First-principles data

PET-OMat-S (machine-learned potential) run on Li3ErBi2 (space group P-3m1) finished: shear modulus (Hill average) = 24.67 GPa, Young's modulus (Hill average) = 60.77 GPa, elastic constant C11 = 76.64 GPa, elastic constant C12 = 16.80 GPa, elastic constant C13 = 22.23 GPa, elastic constant C33 = 64.35 GPa
PET-OMat-S (machine-learned potential) run on MnRhF6 (space group R-3) (remark: not the ground state) finished: shear modulus (Hill average) = 21.15 GPa, Young's modulus (Hill average) = 47.34 GPa, elastic constant C11 = 41.83 GPa, elastic constant C12 = -5.04 GPa, elastic constant C13 = 17.67 GPa, elastic constant C33 = 63.14 GPa
PET-OMat-S (machine-learned potential) run on AuPtCa2 (space group P4/mmm) finished: shear modulus (Hill average) = 23.27 GPa, Young's modulus (Hill average) = 61.55 GPa, elastic constant C11 = 80.22 GPa, elastic constant C12 = 48.49 GPa, elastic constant C13 = 44.43 GPa, elastic constant C33 = 85.11 GPa
MACE-MPA-0 (machine-learned potential) run on Cd4SSeTe2 (space group I-42m) finished: shear modulus (Hill average) = 13.59 GPa, Young's modulus (Hill average) = 36.51 GPa, elastic constant C11 = 49.17 GPa, elastic constant C12 = 34.27 GPa, elastic constant C13 = 33.61 GPa, elastic constant C33 = 49.38 GPa
PET-OMat-S (machine-learned potential) run on SnCr2Ge3 (space group Amm2) finished: shear modulus (Hill average) = 75.25 GPa, Young's modulus (Hill average) = 191.5 GPa, highest zone-centre vibration of the computed cell = 257.1 cm⁻¹, energy of mixing from CrSn2 and CrGe2 in the I4/mmm structure = 50.32 meV/atom, Poisson's ratio (Hill average) = 0.273, longitudinal speed of sound in a polycrystal = 5.502 km/s
DFT-PBEsol run on AuSr2As (space group R3m) finished: shear modulus (Hill average) = 15.16 GPa, Young's modulus (Hill average) = 39.36 GPa, elastic constant C11 = 54.81 GPa, elastic constant C12 = 24.92 GPa, elastic constant C13 = 21.02 GPa
PET-OMAD-S+D3(BJ) (machine-learned potential) run on Zn5MgSe6 (space group Pmm2) finished: shear modulus (Hill average) = 24.62 GPa, Young's modulus (Hill average) = 65.48 GPa, Poisson's ratio (Hill average) = 0.330, longitudinal speed of sound in a polycrystal = 4.346 km/s, transverse speed of sound in a polycrystal = 2.190 km/s, elastic Debye temperature = 260.0 K
SevenNet-l3i5 (machine-learned potential) run on SnB2TiS6 (space group R-3) finished: shear modulus (Hill average) = 19.71 GPa, Young's modulus (Hill average) = 51.39 GPa, elastic constant C11 = 91.52 GPa, elastic constant C12 = 37.94 GPa, elastic constant C13 = 26.01 GPa, elastic constant C33 = 51.12 GPa
PET-MAD-S 1.6 (machine-learned potential) run on LaSiAl3 (space group I4mm) finished: shear modulus (Hill average) = 32.95 GPa, Young's modulus (Hill average) = 87.55 GPa, elastic constant C11 = 125.7 GPa, elastic constant C12 = 68.48 GPa, elastic constant C13 = 61.09 GPa, elastic constant C33 = 133.0 GPa
PET-OMat-S (machine-learned potential) run on Hg2MgSTe2 (space group P3m1) finished: shear modulus (Hill average) = 13.97 GPa, Young's modulus (Hill average) = 37.27 GPa, elastic constant C11 = 60.92 GPa, elastic constant C12 = 28.09 GPa, elastic constant C13 = 23.81 GPa, elastic constant C33 = 62.85 GPa
DFT (r2SCAN) run on GaAuTi (space group F-43m) finished: shear modulus (Hill average) = 50.37 GPa, Young's modulus (Hill average) = 134.0 GPa, elastic constant C11 = 172.3 GPa, elastic constant C12 = 111.7 GPa, elastic constant C44 = 70.78 GPa
PET-MAD-S 1.6 (machine-learned potential) run on RhHfLiGe (space group F-43m) finished: shear modulus (Hill average) = 41.39 GPa, Young's modulus (Hill average) = 112.9 GPa, elastic constant C11 = 159.0 GPa, elastic constant C12 = 128.3 GPa, elastic constant C44 = 78.37 GPa, Poisson's ratio (Hill average) = 0.364